First-principles data

formula, system, method, remark, result
bare (0001) face of ruthenium, "reaction [C6H5S]* + HfCp(NMe2)3 → NMe2* + [C6H5S]Hf(C5H5)(NMe2)2* (HfCp(NMe2)3 = (cyclopentadienyl)tris(dimethylamido)hafnium) at a full inhibitor layer of benzenethiol (bound by PhSH → C6H5S* + ½ H2; 1.9 per nm²), A = 1.57 nm² per cell", r²SCAN+rVV10, an unconfirmed saddle, Bader charge of the reacting Ru atom at the transition state 0.10 e; Bader charge of the reacting S atom at the transition state -0.40 e; Bader charge of the reacting Hf atom at the transition state 2.32 e; Bader charge of the reacting N atom at the transition state -1.14 e
"Si0.5Ge0.5(100)-(2×1), with one H on each dimer atom", "tetrakis(ethylmethylamido)hafnium adsorbed, 1.22 nm² cell, gas at 10 Pa", transition-state theory on HSE06-D3(BJ)//r²SCAN+rVV10, not checked against measurements; crowded by its periodic images; one random arrangement of the alloy, "log10 of the equilibrium fractional coverage by the intact molecule, ignoring reactions (250 °C) -6.4"
amorphous HfO2 with 6.7 OH nm⁻² after the reaction O-H* + MoOF4 → O-MoOF3* + HF, "reaction MoOF3* + H2 → MoHF3(OH)*, A = 1.19 nm² per cell", r²SCAN+rVV10, not checked against measurements; one patch of a glass that a learned potential made; the precursor's own reaction is doubtful, activation barrier (from the adsorbed state) 1.91 eV; transition-state energy (relative to the separated reactants) 1.82 eV; reaction energy (from the separated reactants to the adsorbed products) 0.66 eV
bare (111) face of copper, "reaction RuO4 → RuO3* + O* at a full inhibitor layer of 1-octanethiol (bound by OctSH → C8H17S* + ½ H2; 6.1 per nm²), A = 1.48 nm² per cell", r²SCAN+rVV10, "not checked against measurements; from a constrained structure, not a true saddle; the top may be a constrained point on the way into the layer", "transition-state energy (relative to the separated reactants) 1.25 eV; shift of the transition-state energy by the inhibitor (inhibited less uninhibited surface, each at its best site) 4.06 eV"
methylated a-SiO2 (SiOCH model) with 2.8 Si-CH3 and 1.4 OH per nm², "reaction Ru(tmm)(CO)3 → Ru(tmm)(CO)2* + CO (Ru(tmm)(CO)3 = tricarbonyl(trimethylenemethane)ruthenium) at a full inhibitor layer of bis(dimethylamino)dimethylsilane (bound by SiMe2(NMe2)2 + H* → SiC4H12N* + C2H7N; 0.7 per nm²), A = 1.45 nm², P = 10 Pa", transition-state theory on r²SCAN+rVV10, "not checked against measurements; a spectator ligand has slipped on or left its metal; from a constrained structure, not a true saddle; one patch of a glass that a learned potential made; the constraint may raise the top; the slab may have a lower form; the true top may be higher; with estimated vibrations", "log10 of the net rate per site in s⁻¹, ignoring competing reactions (150 °C) -23.6; log10 of the net rate per site in s⁻¹, ignoring competing reactions (250 °C) -19.2; log10 of the net rate per site in s⁻¹, ignoring competing reactions (350 °C) -16.2"
pristine (100) surface of TiN, "MoCl5 adsorbed on a full inhibitor layer of 2,2,6,6-tetramethyl-3,5-heptanedione (enol) (bound by Hthd → C11H19O2* + ½ H2; 1.7 per nm²), less one molecule per cell,, A = 1.78 nm² per cell", r²SCAN+rVV10, its electronic state is in doubt, shortest distance from the molecule's Cl to the surface's Ti 2.42 Å; height of the precursor's Mo above the undisturbed layer's top heavy atom -3.2 Å; net Bader charge of the adsorbed molecule -1.59 e
non-crystalline Al2O3 with 7.2 surface OH groups per square nanometer, "reaction O-[C4H11Si]* + MoO2Cl2 → O-MoOCl2(O[C4H11Si])* at a full inhibitor layer of butylsilane (bound by SiH3(nBu) + H* → SiC4H11* + H2; 2.7 per nm²), less one molecule per cell,, A = 1.11 nm², P = 10 Pa", transition-state theory on optB88-vdW//r²SCAN+rVV10, not checked against measurements; an unconfirmed saddle; one patch of a glass that a learned potential made; the slab has a lower form; the top may be a constrained point on the way into the layer; with estimated vibrations, log10 of the rate constant of the reaction from the adsorbed state in s⁻¹ (400 °C) 7.8
bare (110) face of tungsten, "reaction [C2H5O]* + Mo(cht)(CO)3 → [C2H5O]Mo(cht)(CO)2* + CO (Mo(cht)(CO)3 = tricarbonyl(cycloheptatriene)molybdenum) at a full inhibitor layer of ethanol (bound by EtOH → C2H5O* + ½ H2; 6.7 per nm²), A = 1.48 nm² per cell", optB88-vdW//r²SCAN+rVV10, "not checked against measurements; from a constrained structure, not a true saddle", transition-state energy (relative to the separated reactants) 4.16 eV; activation barrier (from the adsorbed state) 4.90 eV